First-principles data

r2SCAN gives InGeSbO6 in P312, no. 149 a net magnetic moment μ of 0.0 μB/atom.
r2SCAN+U gives KCu2MnO6 in R-3 a net magnetic moment μ of 0.0 μB/atom.
r2SCAN gives CsIr2P2 in I4/mmm, no. 139 a net magnetic moment μ of 0.0 μB/atom.
PBE predicts that CaTaN2 in R-3m, no. 166 has a net magnetic moment μ of 0.0 μB/atom.